DFT results

Compound & Symmetry & Method & Remark & Highest optical phonon frequency at Γ [cm^-1] \\
\hline
SrGa2Te2Se2 & Cccm & r2SCAN+rVV10 & without LO-TO splitting & 268 \\